First-principles data

Within ωB97X-D3(BJ), gaseous Ru(CH3)Cp(CO) is found to have a dipole moment of 2.62 D.
the gas-phase reaction TaCl4(NHtBu) → TaCl4 + NHtBu was studied in PBE0-D3(BJ) (remark: not checked against measurements), where its enthalpy of bond dissociation at 298 K equals 318.7 kJ/mol and its ΔS of reaction at T = 298 K and p = 1 bar equals 190 J/(mol K).
Tetrakis(dimethylamido)hafnium adsorbed on a full inhibitor layer of trichloro(propyl)silane (bound by Si(nPr)Cl3 → SiC3H7Cl* + 2 Cl*; 1.3 per nm²), less one molecule per cell, on clean ruthenium (0001) surface (1.57 nm² supercell) was studied in transition-state theory on optB88-vdW//r²SCAN+rVV10 (remark: not checked against measurements; the inhibitors move aside, over an unknown barrier; with estimated vibrations), where its Arrhenius activation energy for molecular desorption (250 °C) equals 3.36 eV, its base-10 logarithm of the rate constant for desorption of the intact molecule in s⁻¹ at 150 °C equals -16.5, its base-10 logarithm of the rate constant for desorption of the intact molecule in s⁻¹ at 250 °C equals -8.8 and its base-10 logarithm of the rate constant for desorption of the intact molecule in s⁻¹ at 350 °C equals -3.6.
Within harmonic transition-state theory on RPBE//rev-vdW-DF2, Ir–CH2CHCHCH2 bond cleavage in adsorbed Ir(CH2CHCHCH2), giving Ir* + CH2CHCHCH2*, on Ir(211) (remark: the barrier may be too low, as DFT didn't follow the whole path; the saddle is mainly another motion than the bond's breaking) is found to have a base-10 logarithm of the forward reaction rate constant in s⁻¹ at 200 °C of 1.2, a base-10 logarithm of the forward reaction rate constant in s⁻¹ at 300 °C of 3.2, a base-10 logarithm of the forward reaction rate constant in s⁻¹ at 400 °C of 4.5 and a log10 k_b (s⁻¹ per site, unit coverages) at 300 °C of 2.9.
Within HSE06 on r²SCAN geometries, a Zn atom (neighbours O at 1.90, 1.91, 2.04 and 2.06 Å; nearest metal Zn at 2.65 Å; 3.97 Å from the defect) at an O vacancy holding one H (charge 0; as H on metal; the missing O was bonded to 2 Ga and 2 Zn; nearest metals Ga at 1.8 Å, Zn at 2.6 Å, Zn at 2.8 Å, Zn at 3.3 Å and Ga at 3.4 Å) in amorphous gallium zinc oxide with an atomic Ga:Zn ratio of 1:2 (remark: a learned potential made the glass; this form is never the stable one in HSE06) is found to have a l = 0 component of the spin population in the atom's PAW augmentation sphere of 0.001 electrons, a l = 1 projected spin population in the atom's PAW augmentation sphere of 0.001 electrons and a net spin of d character in the atom's projector augmented-wave sphere of 0.001 electrons.
Within transition-state theory on HSE06-D3(BJ)//r²SCAN+rVV10, trimethylaluminium adsorbed on a full inhibitor layer of acetic acid (bound by AcOH + OH* → C2H3O2* + H2O; 5.4 per nm²), less one molecule per cell, on a-Al2O3 (7.2 OH/nm²) (1.11 nm² supercell) (remark: not checked against measurements; one patch of a glass that a learned potential made; the reference layer relaxed to a lower form; the slab has a lower form; with estimated vibrations) is found to have an Arrhenius activation energy for molecular desorption (250 °C) of 1.45 eV, a base-10 logarithm of the rate constant for desorption of the intact molecule in s⁻¹ at 150 °C of 2.1, a base-10 logarithm of the rate constant for desorption of the intact molecule in s⁻¹ at 250 °C of 5.4 and a base-10 logarithm of the rate constant for desorption of the intact molecule in s⁻¹ at 350 °C of 7.7.
Within DFT-r2SCAN, the (11-20) surface of GeTe (R3m) (polar rhombohedral structure, 16.8 Å slab, relaxed in the 1×1 cell, cut between atomic planes 2.09 Å apart, with Ge and Te outermost on both sides) (remark: on a k-mesh that may miss the band edges) is found to have a calculated energy gap of the slab with surface states taken into account of 0.82 eV.
Within r²SCAN + Boltzmann transport with a constant mean free path, La2CuGe6 (Amm2, no. 38) (relaxed using the r2SCAN functional, b the shortest axis and c the longest) (remark: this method missed its lab check; so anisotropic that a polycrystal's value can lie far from the mean) is found to have an ordinary Hall coefficient for B ∥ a and ω_cτ ≪ 1 at 295 K (R_H < 0 for electrons) of 7.99 ×10⁻¹⁰ m³/C, an ordinary low-field Hall coefficient R_H for B ∥ b at 295 K (negative for electrons) of 14.4 ×10⁻¹⁰ m³/C, a low-field ordinary Hall coeff. (295 K, B ∥ c, n-type negative) of 8.35 ×10⁻¹⁰ m³/C and an ordinary R_H at 295 K (low-field limit, directional average, negative if electron-like) of 10.2 ×10⁻¹⁰ m³/C.
a cluster of 6 Cu atoms on a single layer of 1T-HfS2 (most stable isomer lying flat on the surface) was studied in r²SCAN+rVV10 (remark: the flat form isn't level), where its minimum Cu-Cu interatomic distance in the cluster equals 2.28 angstrom, its d_min to surface S equals 2.21 angstrom, its Bader charge transfer from the cluster to the support (positive when the cluster loses electrons) equals 1.28 e, its net spin magnetization of the cluster by Hirshfeld partitioning equals 0.0 μB and its E_adh (vs. isolated cluster at its as-adsorbed geometry, positive if bound) equals 5.31 eV.
Within r²SCAN+rVV10, the removal of one surface atom as H2O(g) on α-cristobalite SiO2(101) with 4.9 single silanols per nm², after adsorbing 2.5 HCl per nm² (1.63 nm² cell) (remark: not checked against measurements; an upper bound) is found to have a removal energy of the most easily removed site found, with surface species providing any ligands of 0.86 eV.
Within LAK ΔSCF on r²SCAN geometries, an O atom (neighbours Ga at 1.76 Å (which has 4 O), Zn at 1.96 Å (3 O), Zn at 1.97 Å (3 O); 2.61 Å from the defect) at an O vacancy holding two H (charge 0; as two H on metals; the missing O was bonded to 1 In and 3 Zn; nearest metals Zn at 1.9 Å, In at 2.0 Å, Zn at 2.1 Å, Zn at 2.9 Å and Zn at 3.1 Å) in amorphous InGaZnO4 of low density (4.75 g/cm³) (remark: not checked against measurements; a learned potential made the glass) is found to have an O 1s chemical shift in binding energy, referenced to the average of all O sites in the defect-free film of -0.58 eV.
the formation of Hhfac* and CH3CH2O* from hfac* and CH3CH2OH* on Rh(111) (Hhfac: hexafluoroacetylacetone (enol), hfac: hexafluoroacetylacetonate) was studied in harmonic transition-state theory on r²SCAN+rVV10//rev-vdW-DF2 (remark: the same calculation in rev-vdW-DF2 missed its lab check on barriers; the slab's lower magnetic state isn't used), where its log10 k_b (s⁻¹ per site, unit coverages) at 300 °C equals 10.2.
Within PBE0-D3(BJ)/SMD//B3LYP-D4, the rupture of the Si–Cl bond in SiCl2(OH)-Cl by hydrolysis in aqueous medium with HF as promoter (3 additional explicit water molecules, 1 M etchant, associative pathway, not the lowest path found) (remark: this method missed its lab check) is found to have a Δ‡G at 25 °C (greatest increase from the reactants or any preceding local minimum) of 58.4 kJ/mol.
CH3CH on the Ru/Si-terminated CsCl-type RuSi(110) surface was studied in rev-vdW-DF2, where its shortest adsorbate-to-substrate C–Si bond distance equals 1.87 angstrom, its shortest adsorbate-to-substrate C–Ru bond distance equals 2.17 angstrom, its shortest adsorbate-to-substrate H–Ru bond distance equals 1.84 angstrom, its longest carbon-hydrogen bond length in the adsorbate equals 1.19 angstrom and its carbon–carbon bond length in the adsorbate equals 1.53 angstrom.
Within PBEsol ΔSCF on r²SCAN+rVV10 geometries, a Mo atom (in Cl2MoO; bonded to O and 2 Cl, and to Si of the surface) of reacted MoOCl4 (split into Cl2MoO (on Si) and 2 × Cl (on Si)) on bare (100)-oriented silicon surface with asymmetric dimers in a primitive (2×2) pattern (at a coverage of 0.85/nm²) (remark: its lab check passed, but had no case like this; its calibration, in a metal, may not carry over; other products may be lower; less sure, as electrons probably drifted into a level that the hole pulls down; less sure for a transition metal in a compound) is found to have a Mo 3d5/2 core-electron binding energy (CEBE) from the adsorbate-free substrate's vacuum level on a scale anchored to one measured line of 234.02 eV.
the (10-14)[1-210] symmetric tilt grain boundary in hcp Zr was studied in DFT-r2SCAN (remark: r2SCAN puts another bulk phase lower; may depend on the cell's size; the boundary is a wide layer), where its r_void,max (void center to nearest nucleus) equals 2.27 angstrom.
Within transition-state theory on rev-vdW-DF2//r²SCAN+rVV10, (cyclopentadienyl)tris(dimethylamido)hafnium adsorbed on a full inhibitor layer of CF3COOH (bound by CF3COOH → C2O2F3* + ½ H2; 6.1 per nm²), less one molecule per cell, on clean copper (111) surface (1.48 nm² supercell) (remark: not checked against measurements; the adsorbed precursor is ionized, so this holds only at about one per cell; with estimated vibrations) is found to have an Arrhenius activation energy for molecular desorption (250 °C) of 0.83 eV, a base-10 logarithm of the rate constant for desorption of the intact molecule in s⁻¹ at 150 °C of 9.1, a base-10 logarithm of the rate constant for desorption of the intact molecule in s⁻¹ at 250 °C of 11.1 and a base-10 logarithm of the rate constant for desorption of the intact molecule in s⁻¹ at 350 °C of 12.3.
the tetragonal polymorph of Hf0.5Zr0.5O2 (P42/nmc) with titanium replacing 6.25% of the host cations (Hf15Zr15Ti2O64 SQS supercell, one configuration, matched to the polar phase's (001) plane at +1% biaxial strain, own lowest-energy orientation) was studied in HSE06 on r²SCAN+rVV10 geometries (remark: not checked against measurements; the tetragonal cell is distorted, and is tetragonal only on average), where its calculated E_gap (counting any defect levels) equals 5.2 eV.
CH3CHCH(a) → CH3CCH(a) + H(a) on CoSi2(110)-Co/Si was studied in r²SCAN+rVV10//rev-vdW-DF2 (remark: the same calculation in rev-vdW-DF2 missed its lab check), where its activation energy from the adsorbed reactant equals 0.69 eV.
the 180° domain boundary on (21-30) in wurtzite SiC (at -2% biaxial strain transverse to the polar axis, IDB* domain wall, kink-to-kink distance 2½ cells, step carried by the kinks already present) was studied in r²SCAN+rVV10 (remark: this method missed its lab check), where its wall-normal expansion equals 3 pm.
An O atom (bonded to 2 In and 2 Zn at 2.04 to 2.16 Å) in amorphous indium zinc oxide with an atomic In:Zn ratio of 1:3 (defect-free, melt-quenched sample 3) was studied in r²SCAN with semicore states (remark: such values missed their lab check; a learned potential made the glass), where its ¹⁷O quadrupole coupling constant (C_Q) equals 2.22 MHz.
an interstitial proton attached to O at the 180° domain wall lying in the (010) plane of the polar o-phase (Pca2₁) of HfO2 (with the tetragonal pattern reversed and the polar layers in register, which is locally Pbca, charge +1, defect at (0.25, 0.75, 0.25) of the non-polar parent's cell, 3-fold O site, one defect per 53 Å² of wall, wall moving with oxygen staying in its cation tetrahedron) was studied in r²SCAN+rVV10 (remark: not checked against measurements), where its intrinsic domain-wall motion barrier (no defect) for the same wall area equals 2.124 eV.
The etch step *AgBr + *Br → AgBr2(g) (the Ag is an adatom, and takes Br from the terrace) on Ag(111) with 3.5 Br per nm² on its terrace (1.15 nm² cell) was studied in r²SCAN+rVV10 (remark: another form of the site takes a further ligand with no barrier; the open-shell product is less sure), where its zero-point correction to the reaction energy to the separated products equals -0.01 eV.
Within PBE0-D3(BJ)//ωB97X-D3(BJ), the insertion reaction SiF4 + SiCl2 → SiCl2FSiF3 in the gas phase is found to have an enthalpy of reaction at 298 K of -125.7 kJ/mol.
amorphous indium gallium zinc oxide (In:Ga:Zn = 1:2:1 in atomic ratio) with interstitial oxygen (at a site where it rests at charge 0 as a peroxide ion, with O bonded to Ga at 1.91 Å, Zn at 1.94 Å, and O bonded to Ga at 1.87 Å, Fermi level at the conduction band minimum, against ½O2) was studied in HISS (remark: a learned potential made the glass; not checked against measurements, and a related check on crystals missed; one site in one model), where its formation energy of the defect in the 0 charge state equals 0.85 eV and its formation energy of the defect in the -2 charge state equals -2.22 eV.
the gas-phase reaction Mo(cyclo[CH2CHCHCHCHCHCH])(CO)2 + SiH3OH → MoH(cyclo[CH2CHCHCHCHCHCH])(OSiH3)(CO)2 (second reactant: a molecular model of a lone silanol, in its smallest model; surface modeled: silica) was studied in ωB97M-V//ωB97X-D3(BJ), where its Eckart tunneling coefficient of the highest-lying transition state at 100 °C equals 1.4, its Eckart tunneling coefficient of the highest-lying transition state at 200 °C equals 1.3, its Eckart tunneling coefficient of the highest-lying transition state at 300 °C equals 1.2 and its Eckart tunneling coefficient of the highest-lying transition state at 400 °C equals 1.1.
Within RPBE//rev-vdW-DF2, CH3(a) → CH2(a) + H(a) on NiSi(111)-Ni/Si (remark: not checked against measurements) is found to have a reaction energy with each species adsorbed separately of 0.32 eV.
Within LC-ωPBE-D3(BJ)/SMD//B3LYP-D4, the aqueous cleavage of the Si-Si bond of SiH2(OH)-SiH2BH3⁻ (a cluster model of boron-doped silicon) by water (direct reaction in pure water with 3 more waters included explicitly, no intermediate adduct) (remark: this method missed its lab check; the change with temperature is unreliable) is found to have a log10(k_Eyring/s⁻¹) per bond at 80 °C in pure water of -16.6 and a log10(k_Eyring/s⁻¹) per bond at 160 °C in pure water of -13.0.
the gas-phase dissociative ionization e⁻ + MoO2Cl2(NMe3) → MoO2Cl2 + NMe3⁺ + 2 e⁻ was studied in r²SCAN-D4//ωB97X-D3(BJ) (remark: not checked against measurements), where its thermodynamic threshold energy at 0 K equals 8.32 eV.
Within DFT-r2SCAN, an O vacancy near the SiO2/strained-Si0.75Ge0.25(001) interface, strain set by Si (at a depth of 4.5 Å in amorphous SiO2 from interface 2, 2-fold coordinated by Si) (remark: one site in one model; one charge is only metastable; not converged with the cell's size; the same calculation in HSE06 missed its lab check) is found to have a defect transition level (+2/+1) above E_V of Si0.75Ge0.25 of -0.44 eV and a defect transition level (+2/0) above E_V of Si0.75Ge0.25 of -1.37 eV.
Within r²SCAN-D4//ωB97X-D3(BJ), RhCl(CO)2⁻ formation from gaseous RhCl(CO)3 by electron-induced dipolar dissociation with loss of CO⁺ (remark: not checked against measurements) is found to have a thermodynamic threshold energy at 0 K of 12.89 eV.
A C atom (bonded to 3 H and C) of intact adsorbed EtCOOH on bare RuAl(110) (coverage 1.00 per nm²) was studied in RPBE ΔSCF on r²SCAN+rVV10 geometries (remark: its lab check passed, but had no case like this), where its E_B(C 1s) (E_F = 0, calibrated to one experimental line) equals 284.66 eV.